We ran HSE06 ΔSCF on r²SCAN+rVV10 geometries on a surface Hf atom (bonded to 5 O, and to O of the adsorbate; 1.4 Å below the adsorbate-free surface's top heavy atom) beside reacted W(CO)6 (turned into C6H2NO6W (with NH2 from the slab, on Hf)) on aminated m-HfO2(001) (3.8 μ-NH2 nm⁻², 3.8 μ-OH nm⁻²) (areal coverage of 0.95 per square nanometer) (remark: its lab check passed, but had no case like this; the surface is metastable, as it has a lower form; other products may be lower; less sure for a transition metal in a compound) and found that its ΔE_B(Hf 4f7/2) relative to the substrate line is -0.04 eV.